Simulation summary

compound  space group  system  method  remark  result
CH2NH on (110)-oriented tetragonal MoSi2 with a mixed Mo/Si terminating layer  -  -  rev-vdW-DF2  this method missed its lab check  adsorption energy (negative if bound) -2.16 eV; formation energy (against CH4(g), NH3(g) and H2(g)) 0.24 eV
polar o-HfO2 co-doped on the cation sublattice with Sc (12.5%) and Ta (12.5%)  -  fully relaxed, one Hf24Sc4Ta4O64 SQS, lowest unconstrained polarization switching pathway found for 32 f.u.  LDA  not checked against measurements  switching barrier 53.6 meV per formula unit
the coincidence interface of Mo(110) with Al-terminated α-Al2O3(0001)  -  matched at 11:4 surface cells, rotated by 7.1°, Al2O3 strained by 2.4% and -3.9%  r²SCAN  an idealized interface; the partner is strained, as a thick film wouldn't be  shortest Mo-Al distance across the interface 2.73 Å; shortest Mo-O distance across the interface 2.05 Å
the gas-phase reaction TeH(NHMe) → TeH2 + HN=CH2  -  -  ωB97M(2)//PBE0-D3(BJ)  not checked against measurements  reaction enthalpy at 298 K 52.1 kJ/mol
CH adsorbed on Si/Ti-terminated Ti5Si3(0001)  -  surface cell area 1.44 nm²  RPBE//rev-vdW-DF2  not checked against measurements; at best metastable in rev-vdW-DF2; its magnetic state may differ from rev-vdW-DF2's; the program warned about an electronic state  mean formation energy per adsorbate (10.4 per nm², against CH4(g) and H2(g)) 1.78 eV
amorphous SiO2 with a methylated surface, used as a model of SiOCH, having 2.8 Si-CH3 and 1.4 OH per square nanometer  -  (tert-butylimido)tris(dimethylamido)tantalum adsorbed, A = 1.45 nm², P = 10 Pa  transition-state theory on HSE06-D3(BJ)//r2SCAN+rVV10  not checked against measurements; one patch of a glass that a learned potential made; the slab may have a lower form  log10 of the equilibrium fractional coverage by the intact molecule, ignoring reactions (250 °C) -8.3
monoclinic gallium sesquioxide  -  V_Ga-H_i, charge -1, spin 1/2, on the Ga site with 4 O at a mean 1.84 Å, about Cs symmetry, nucleus: Ga with 6 O at 1.92 to 2.09 Å, 1.98 Å from the atom with the most spin, mean of 2 alike  DD-PBE0 on HSE06 geometries  the isotropic part lacks core polarization  isotropic ⁶⁹Ga hyperfine coupling a -84.5 MHz; axial ⁶⁹Ga hyperfine coupling b (A∥ = a + 2b) -0.73 MHz
gas-phase addition reaction of WO2Cl2 with H2 giving WH(O)(OH)Cl2  -  -  transition-state theory with Eckart tunneling on r2SCAN-D4//ωB97X-D3(BJ)  not checked against measurements; may be far slower at low pressure  log10 of the rate constant in cm³ molecule⁻¹ s⁻¹ (100 °C, high-pressure limit) -31.3; log10 of the rate constant in cm³ molecule⁻¹ s⁻¹ (200 °C, high-pressure limit) -27.5; log10 of the rate constant in cm³ molecule⁻¹ s⁻¹ (300 °C, high-pressure limit) -24.8; log10 of the rate constant in cm³ molecule⁻¹ s⁻¹ (400 °C, high-pressure limit) -22.9
a regular Zr-O bond near the interface of amorphous ZrO2 on amorphous SiO2  -  2.1 Å into the amorphous ZrO2 from interface 1, total charge 0, reaction: Zr-O + H2O → Zr-OH + H-O  r²SCAN  one path at one site in one model; the bonds that change differ from those named; an end point may not be fully relaxed; may include a change elsewhere in the stack; not checked against measurements  energy of the initial state relative to the neutral site alone and H2O in the gas -0.59 eV
thermal ALD of Mo on Mo(110) using MoO2I2 and CH3CH(CH3)OH  -  doses: 10 Pa for 2 s then 100 Pa for 10 s, with 5 s purges  a mean-field microkinetic model on RPBE//rev-vdW-DF2 (worse than guessing on published processes)  this model missed its lab check; saturation is unsure, as dense layers rebuild the surface; no growth of Mo; that may be false, as this functional puts deposition too far uphill  net Mo growth per cycle (100 °C) 0.00 atoms/nm²; net Mo growth per cycle (200 °C) 0.00 atoms/nm²; net Mo growth per cycle (300 °C) 0.00 atoms/nm²; net Mo growth per cycle (400 °C) 0.00 atoms/nm²
amorphous ternary oxide containing indium and zinc in a mole ratio of 1 to 2  -  H atom (neighbours In at 1.79 Å (which has 4 O), In at 2.16 Å (5 O), In at 2.44 Å (3 O); nearest O at 2.60 and 2.72 Å) at an O vacancy holding one H (charge -1; as H on metal; the missing O was bonded to 4 In; nearest metals In at 1.9 Å, In at 2.2 Å, In at 2.3 Å, In at 2.7 Å and Zn at 2.9 Å)  LAK on r2SCAN geometries  such values missed their lab check, which had only other elements; a learned potential made the glass; it may ionize in a larger cell; metals trap two of the electrons, and in HSE06 such forms are almost never as stable as charge +1  quadrupole coupling C_Q of ²H 0.062 MHz; field-gradient asymmetry η 0.18
amorphous In-Ga-Zn oxide (In:Ga:Zn = 5:1:3)  -  O atom (bonded to 3 In and 1 Ga; 3.04 Å from the defect) at interstitial H (charge -1; as a hydroxyl; nearest metals Zn at 2.4 Å, In at 2.6 Å, In at 2.7 Å, In at 2.7 Å and In at 2.8 Å)  HSE06 on r2SCAN geometries  such values missed their lab check; a learned potential made the glass; it may ionize in a larger cell; metals trap two of the electrons, and in HSE06 such forms are almost never as stable as charge +1; the sign means little, as η is near 1  quadrupole coupling C_Q of ¹⁷O 1.68 MHz
TiO2 (rutile phase, 8-f.u. supercell, 7 Ti replaced with Ge)  -  one quasi-random cell, stress-free, space group Immm  LDA  not checked against measurements  calculated band gap 1.86 eV
Co interstitial in a-HfO2  -  net charge +2, mean of per-cell minimum-energy sites  r²SCAN  this method missed its lab check; a learned potential made the glass  distance from Co to its nearest atom 1.93 Å
vacancy-compensated Ca-doped ZrO2 (monoclinic, P21/c) with 3.12% Ca on cation sites and 1.56% vacancies on O sites  -  epitaxial constraint: polar phase (111), biaxial strain +2%, orientation of lowest energy for this phase, 1 SQS, Zr31CaO63  PBEsol  not checked against measurements  shortest edge of the pseudocubic cell 4.969 Å; middle edge of the pseudocubic cell 5.130 Å; longest edge of the pseudocubic cell 5.339 Å
amorphous Al2O3 on amorphous InGaZnO4  -  O atom (bonded to 1 Ga at 1.86 Å, 2 Zn at 1.95 to 2.30 Å and 1 In at 2.22 Å; 6.7 Å into the amorphous InGaZnO4 from the interface) in a stack  r2SCAN ΔSCF on HSE06 geometries  atoms' shifts narrowly missed their lab check; one small model of the interface  core-level O 1s binding-energy shift (relative to the mean line inside the amorphous InGaZnO4) 0.99 eV
scandium trialuminide (Al3Sc)  Pm-3m, cubic  free-standing wire, 0.65 nm across and running along [100],, wire stoichiometry Al6Sc2, 8 atoms in the 1D unit cell  RPBE on rescaled r2SCAN geometries  -  density of states at the Fermi level 0.761 states/(eV atom)
β-Si3N4(0001) with 6.0 OH and 6.0 NH per nm²  -  reaction N-H* + Hf(NMe2)4 → N-Hf(NMe2)3* + HNMe2 (Hf(NMe2)4 = tetrakis(dimethylamido)hafnium), 1.50 nm² cell, gas at 10 Pa  transition-state theory on r2SCAN+rVV10  this method missed its lab check on sticking probabilities; an upper limit; from a constrained structure, not a true saddle; other bonds change too; the final products' energy is unknown; the product isn't quite the equation's; the slab has a lower form; with estimated vibrations  log10 of the net rate per site in s⁻¹, ignoring competing reactions (150 °C) 0.5; log10 of the net rate per site in s⁻¹, ignoring competing reactions (250 °C) -0.2; log10 of the net rate per site in s⁻¹, ignoring competing reactions (350 °C) -0.6; log10 of the net rate per site in s⁻¹, ignoring competing reactions (450 °C) -0.9
bixbyite diindium trioxide  -  Co_i defect  DD-RSH-CAM  a lower state may be missing; less sure for a partly filled d or f shell; the host's gap may be too wide; this method missed its lab check  transition level above valence band (+3/+2) 1.06 eV; transition level below conduction band (+3/+2) 2.61 eV
SiH3OC(CF3)(CHC(CF3)(O)) adsorbed on Rh(211)  -  -  optB88-vdW//rev-vdW-DF2  the same calculation in rev-vdW-DF2 missed its lab check on binding energies; some starts fell apart, so it may be short-lived  harmonic free energy of adsorption at 10 Pa (200 °C) -1.05 eV; harmonic free energy of adsorption at 10 Pa (300 °C) -0.74 eV; harmonic free energy of adsorption at 10 Pa (400 °C) -0.43 eV
the gas-phase dissociative ionization e⁻ + SiOF(OH) → SiOF + OH⁺ + 2 e⁻  -  -  PBE0-D3(BJ)//ωB97X-D3(BJ)  not checked against measurements  thermochemical threshold energy at 0 K 18.09 eV
reaction Rh(acac)(CO)* → Rh(acac)* + CO* on Si-terminated MnP-type RhSi(011) (axes b < a < c)  -  acac: acetylacetonate  optB88-vdW//rev-vdW-DF2  this method puts whole depositions too far uphill  reaction energy (each species adsorbed separately) 0.02 eV
o-hafnium(IV) oxide  Pca21, orthorhombic  V_O-V_O, charge -1, spin 1/2, on the O site with 4 Hf at a mean 2.18 Å and the O site with 4 Hf at a mean 2.18 Å, about C1 symmetry, nucleus: Hf with 5 O at 2.10 to 2.23 Å, with the most spin  r2SCAN on HSE06 geometries  this charge is never the stable one; the electron may be partly the host's own  net spin on the atom (in its Voronoi cell) 0.259 electrons
adlayer of Cp on Si-terminated C54-TiSi2(111)  -  surface cell area 1.36 nm²  rev-vdW-DF2  -  work function (3.7 per nm²) 4.23 eV; mean Bader charge per adsorbate (3.7 per nm²) -0.60 e; work function (4.4 per nm²) 4.04 eV; mean Bader charge per adsorbate (4.4 per nm²) -0.61 e
[SnF4(AsH3)]⁻ (loose complex) → F⁻ + SnF3(AsH3) in the gas phase  -  -  ωB97M-V//ωB97X-D3(BJ)  not checked against measurements  dissociation energy at 0 K 3.52 eV
aqueous hydrolysis of the silicon model compound SiH2F-SiH3 at the Si-Si bond  -  +3 explicit H2O, pure H2O, associative  ωB97M-V/C-PCM//B3LYP-D4  this method missed its lab check; the vibrations don't confirm a saddle  Gibbs energy barrier at 25 °C (largest rise from the reactants or any minimum reached first) 102.8 kJ/mol; log10 of the Eyring rate per bond in s⁻¹ (25 °C, in pure water) -5.2
formation of Hf(SiCl2I)I3 from HfI4 and SiCl2 via gas-phase insertion  -  -  PW6B95-D3(BJ)//ωB97X-D3(BJ)  the same calculation in ωB97M-V missed its lab check on transition metals' reaction enthalpies; the bond is only partly broken in the product  reaction enthalpy at 298 K -66.7 kJ/mol
anyuiite (AuPb2)  -  after r2SCAN structural relaxation  LAK + Boltzmann transport with a constant mean free path  not checked against measurements  transverse orbital magnetoresistance Δρ/ρ (averaged over three axes, with field times mean free path at 100 T nm) 1.9 %; transverse orbital magnetoresistance Δρ/ρ (averaged over three axes, with field times mean free path at 1000 T nm) 45 %; longitudinal orbital magnetoresistance Δρ/ρ (averaged over three axes, with field times mean free path at 100 T nm) 1.1 %; longitudinal orbital magnetoresistance Δρ/ρ (averaged over three axes, with field times mean free path at 1000 T nm) 26 %
amorphous In-Ga oxide (In:Ga = 2:1)  -  O atom (bonded to 4 In; 3.42 Å from the defect) at an O vacancy (charge 0; the missing O was bonded to 2 In and 1 Ga; nearest metals In at 1.7 Å, In at 1.7 Å, Ga at 2.6 Å, Ga at 3.1 Å and Ga at 3.3 Å)  HSE06 on r2SCAN geometries  such values missed their lab check; a learned potential made the glass; it may ionize in a larger cell  quadrupole coupling C_Q of ¹⁷O -1.41 MHz
cobalt metal (Co)  Fm-3m, cubic  O at a vacancy trap site, FM order, vacancy fraction at its equilibrium value, P_O2 = 1 bar, formation of compound phases not considered  r2SCAN on rescaled RPBE geometries  not checked against measurements; this functional tends to overestimate metals' moments  log10 of the solubility in O atoms per host atom (100 °C) -8.8; log10 of the solubility in O atoms per host atom (400 °C) -6.5; log10 of the solubility in O atoms per host atom (800 °C) -5.4
reaction Ti(N(CH3)2)3Cp(NH)* + H* → Ti(N(CH3)2)2Cp(NH)* + HN(CH3)2* on N/Ti-terminated TiN(100)  -  -  r2SCAN+rVV10//rev-vdW-DF2  this method puts whole depositions too far uphill  reaction energy (each species adsorbed separately) -1.84 eV
polar o-HfO2 co-doped on the cation sublattice with Sc (6.25%) and Nb (6.25%)  -  stress-free, Hf28Sc2Nb2O64 SQS supercell, one configuration  r2SCAN+rVV10  -  density 9.925 g/cm³; effective polar phonon frequency 310 cm-1